Simulation summary

| crystal | symmetry | system | functional | remark | highest zone-center phonon frequency [cm-1] |
|---|---|---|---|---|---|
| HfZr2N | C2, No. 5 | uniaxial strain ∥ [100]: +0.5% | r2SCAN meta-GGA | without LO-TO splitting | 503 |